1. gas-phase dissociation Ru(allyl)⁺ → Ru⁺ + allyl: ωB97M-V//ωB97X-D3(BJ) (remark: not checked against measurements; unsure, as CCSD(T) disagrees; an atom's spin-orbit lowering may be too small) reaction energy for dissociation at 0 K 3.17 eV
2. Cl atom loss from gas-phase GeCl2Br⁻ to give GeClBr⁻: ωB97M-V//ωB97X-D3(BJ) (remark: not checked against measurements) reaction energy for dissociation at 0 K 4.30 eV
3. gas-phase dissociation AlMe2(NEt2)⁻ → AlMe2⁻ + NEt2: ωB97M-V//ωB97X-D3(BJ) (remark: not checked against measurements; the ion is at best metastable) reaction energy for dissociation at 0 K 2.84 eV
4. anion dissociation (SOF3⁻ → SF3 + O⁻, gas phase): ωB97M-V//ωB97X-D3(BJ) (remark: not checked against measurements) reaction energy for dissociation at 0 K 6.83 eV
5. the gas-phase dissociation IrCp(CO)(NH3)⁺ → IrCp(CO)⁺ + NH3: ωB97M-V//ωB97X-D3(BJ) (remark: not checked against measurements) reaction energy for dissociation at 0 K 2.39 eV
6. the gas-phase dissociation MoF3⁺ → MoF2 + F⁺: ωB97M-V//ωB97X-D3(BJ) (remark: not checked against measurements) reaction energy for dissociation at 0 K 13.34 eV
7. gas-phase dissociation GaMe2(NMe2)⁻ → GaMe(NMe2) + CH3⁻: ωB97M-V//ωB97X-D3(BJ) (remark: not checked against measurements; the ion is at best metastable) reaction energy for dissociation at 0 K 3.01 eV
8. dissociation of gas-phase AlClBr⁺ into AlBr⁺ and Cl: ωB97M-V//ωB97X-D3(BJ) (remark: not checked against measurements) reaction energy for dissociation at 0 K 4.36 eV
9. dissociation of gas-phase GaFI2⁺ into GaI2⁺ and F: ωB97M-V//ωB97X-D3(BJ) (remark: not checked against measurements) reaction energy for dissociation at 0 K 2.55 eV
10. the gas-phase dissociation SiClBrI2⁺ (rearranged) → SiClBrI⁺ + I: ωB97M-V//ωB97X-D3(BJ) (remark: not checked against measurements) reaction energy for dissociation at 0 K 1.00 eV
11. the gas-phase dissociation MoF5(NHMe)⁺ → MoF4(NHMe)⁺ + F: ωB97M-V//ωB97X-D3(BJ) (remark: not checked against measurements; the ion is at best metastable) reaction energy for dissociation at 0 K 2.64 eV
12. loss of F⁺ from gas-phase SiF2(NH2)⁺ leaving neutral SiF(NH2): ωB97M-V//ωB97X-D3(BJ) (remark: not checked against measurements) reaction energy for dissociation at 0 K 14.34 eV